{"compound": "Bi3SbS4Br4", "space_group": "Pm", "method": "PBE+D3(BJ)", "mean bond length at the Sb site for 5-fold coordination [Å]": 2.763, "mean bond length at the Bi site for 5-fold coordination [Å]": 2.830}